DFT results

Crystal & Space group & System & Method & Result \\
\hline
FeAsO3 & Pnma, orthorhombic & - & r²SCAN+U & shear elastic modulus 80 GPa; Young's modulus (Y) 203 GPa \\
ordered CaMg1.5Zn0.5AsP & Pm, monoclinic & - & HSE06 hybrid DFT & calculated lowest direct bandgap 1.78 eV \\
AcWO4Cl & C2/m, monoclinic & - & r2SCAN meta-GGA & volume 21.2 Å³/atom \\
CdBeTe2 & Pna21 & - & DD-RSH-CAM with spin-orbit coupling & calculated DD-RSH-CAM minimum direct gap minus fundamental gap 0.00 eV \\
ordered Ba0.5Sr0.5Ge0.5Si1.5 & Pnma, orthorhombic & - & r2SCAN meta-GGA & density 3.81 g/cm³; energy relative to the most stable decomposition products 5 meV atom⁻¹; cohesive energy E_c 4.10 eV per atom \\
ordered Cd0.2Zn0.8Te & R3m, rhombohedral & - & r²SCAN+rVV10 & volume 29.5 Å³/atom \\
NaHf3N4 & P63/mmc & - & r2SCAN meta-GGA & calculated E_gap 0.00 eV \\
SrLaPd2As2O2 & P4mm, tetragonal & - & r2SCAN meta-GGA & total magnetic moment per atom 0.00 μB/atom \\
SrNiO3 & Pnma, orthorhombic & - & r²SCAN+rVV10, with faces that a learned potential relaxed and DFT didn't & formation energy of a 5 nm nanoparticle from MLIP-relaxed slabs (no DFT relaxation) -1.902 eV per atom \\
RhSnSb & F-43m & (211) surface & r2SCAN meta-GGA & γ_surf 0.74 J m⁻² \\
LiY4AlSi2 & I4/mcm, tetragonal & - & GGA-PBEsol & E_form -0.58 eV per atom \\
AcRuGe3 & Pm-3n, cubic & - & r2SCAN meta-GGA & volume 20.4 Å³/atom \\